HSE06 predicts that ScHfFeGe2 [C2/m] has a density of states N(E) averaged over approximately E_F ± 0.2 eV of 0.435 states/eV per atom.
TPSS gives D022 VAl3 [I4/mmm] (+2% biaxial strain in the (110) plane, other dimensions held) a theoretical bandgap of 0.0 eV.
HSE06 gives ZnTiGeO5 [C2/c] a theoretical bandgap of 4.6 eV.
GGA-PBEsol predicts that RbIrAsO6 [P312] has a density of states N(E) averaged over approximately E_F ± 0.2 eV of 0.523 states/eV per atom, a spin polarization near E_F of 43.90 % and a maximum spin magnetic moment on a single atom of 0.551 μ_B.
r²SCAN predicts that Ga3Y4BN8 [P3m1] has a unit-cell parameter a of 3.492 Å, a unit-cell edge length c of 21.59 Å, a crystal density of 5.008 g/cm³ and an average distance from each atom to its closest neighbor of 1.981 Å.
SevenNet-l3i5 (machine-learned potential) gives ZrPd2Cu [I4/mmm] ((110) biaxial strain, ε = -1.5%) a mean atomic volume of 16 Å³ per atom.
r²SCAN predicts that La3Co7Pd2 [R-3m] has a theoretical bandgap of 0.0 eV.
GGA-PBEsol predicts that Co4Ag3 [I4/mmm] has a mean atomic volume of 13 Å³ per atom.
HISS predicts that VWO4 [Pmn2_1] (remark: doubtful: it relaxed to a cell whose proportions differ from the given one's by over 8%) has a mean atomic volume of 12 Å³ per atom.
mTASK predicts that ScNi3Ga2 [P6_3/mmc] (-2% strain applied along the [0001] axis) has a density of states N(E) averaged over approximately E_F ± 0.4 eV of 0.416 states/eV per atom.
OFR2 predicts that Lu2Br5 [P21/m] (remark: doubtful: the average over energy may be far from the value at the Fermi level itself, and can even change the other way) has a density of states N(E) averaged over approximately E_F ± 0.4 eV of 0.366 states/eV per atom.
GGA-PBEsol predicts that Nb2Co4Al3 [P-3m1] has a formation energy per atom of -0.3 eV per atom.
CHGNet 0.3.0 (machine-learned potential) gives LuNi2TaO6 [R3] a c44 of 54.58 GPa, a ν_VRH of 0.337, a polycrystalline longitudinal sound velocity of 4.975 km/s, a speed of sound (shear waves, polycrystal) of 2.467 km/s and a Debye temperature from elastic constants of 365.0 K.
GGA-PBEsol predicts that VAu2 [Cmcm] has a density of states N(E) averaged over approximately E_F ± 0.4 eV of 0.935 states/eV per atom and a maximum spin magnetic moment on a single atom of 1.859 μ_B.
GGA-PBEsol predicts that NbTaGe [P4/nmm] has a lowest optical-branch frequency at the BZ center (negative for an imaginary mode) of 88.08 cm^-1, a reflectance R at λ = 589 nm of 51.12 %, a n(589 nm) of 4.087, a n(193 nm) of 2.306 and an extinction coefficient k at 193 nm of 2.199.
GW (G0W0@HSE06) gives Rb2CaHgF6 [Fm-3m] a theoretical bandgap of 7.4 eV.
LDA predicts that Ni3Mg [I4/mmm] (in the Pd3Mg lattice) (remark: doubtful: the average over energy may be far from the value at the Fermi level itself, and can even change the other way) has a density of states N(E) averaged over approximately E_F ± 0.2 eV of 1.560 states/eV per atom.
HSE06 gives Zr2Nb2Cr6CoNi [P2/m] a theoretical bandgap of 0.0 eV.
r²SCAN gives NbMoAl6 [P4/mmm] (-1.5% strain applied along the [001] axis) a strain averaged over the two transverse directions of 0.338 %.
LAK gives ordered Cd0.6Mg0.4Te [R3m] ((0001) biaxial strain, ε = +1.6%) a hole effective mass m_h* harmonically averaged over directions of 0.340 m0.
r²SCAN gives CsVBr6 [F-43m] (in the CsVCl6 lattice) an average distance from each atom to its closest neighbor of 2.576 Å and a mean first-shell distance ⟨R⟩ for the Br site of 2.431 Å.
LDA+SOC gives FeSn2 [Fddd] a density of states N(E) averaged over approximately E_F ± 0.4 eV of 0.811 states/eV per atom, a maximum spin magnetic moment on a single atom of 1.854 μ_B and a maximum on-site orbital magnetic moment (absolute value) of 0.082 μ_B. When FeSn2 (C16 (CuAl2 type), I4/mcm) is measured, the ordered moment is 1.64 μB (for Fe, 5 K).
BLYP gives AlB2-type TiB2 (+2.4% strain applied along the [11-20] axis) a density of states N(E) averaged over approximately E_F ± 0.2 eV of 0.151 states/eV per atom, an avg. Fermi velocity v_F of 4.160 10⁵ m/s, a strain-induced change in total energy of 8.653 meV/atom and a uniaxial stress (+ tensile, − compressive) of 13.05 GPa.
r2SCAN+D3(BJ)-ATM predicts that CaCu2O3 [Pmmn] ((001) biaxial strain, ε = -1%) has a mean atomic volume of 12 Å³ per atom.